A N_i (q = 0) center in RhBa6Sb2 (#157) (pure-element reservoirs, 27-atom supercell) was studied in r2SCAN meta-GGA (remark: doubtful: it includes the strain energy of another functional's geometry), where its defect formation energy equals -1.65 eV. Within DFT (PBEsol), a Zn_Ga center (site 2 of 3) in Ga4Pd3IrY2 (#115) (substitution level 1/12) (remark: doubtful: it relaxed to a cell whose proportions differ from the given one's by over 8%) is found to have a density of states within about 0.4 eV of the Fermi level of 0.537 states/eV per atom. Within PBEsol+D3, Al2SeSCl2 (#6) (remark: doubtful: it includes the strain energy of another functional's geometry) is found to have an energy of mixing from AlSCl and AlSeCl in the P3m1 structure of 2.592 meV/atom. Within HSE06 hybrid DFT, a v_Fr (q = 0) center (next to 4 F and 2 H) in Fr5HF4 (#87) (pure-element reservoirs, 30-atom supercell) is found to have a defect formation energy of 2.97 eV. Within DFT (PBEsol), a neutral H interstitial in Rb2NaAlH6 (Fm-3m) (40-atom cell) is found to have a net spin moment of the cell of 0.926 μB and a largest spin moment on one atom of 0.045 μB. Within r2SCAN meta-GGA, Pd5AuCu2 (I4/mmm) is found to have an energy of formation of -0.08 eV per atom. A v_S (q = 0) center (site 8 of 8) in Zn3MgS4 (#156) (pure-element reservoirs, 48-atom supercell) was studied in DFT (PBEsol), where its defect formation energy equals 3.78 eV. Within HSE06 hybrid DFT, Cu3Ag4(100) surface (#12) (d_slab = 9.4 Å) is found to have a density of states within about 0.2 eV of the Fermi level of 0.235 states/eV per atom.